Simulation summary

With rev-vdW-DF2 with HSE06 band edges, we obtain for interstitial Pt in zinc-blende BP (F-43m) (with the pure elements as reservoirs) (remark: a lower state may be missing; not checked against measurements) a defect formation enthalpy with the Fermi energy at midgap of 6.61 eV and a most stable charge state with the Fermi level at midgap of 0.00 e.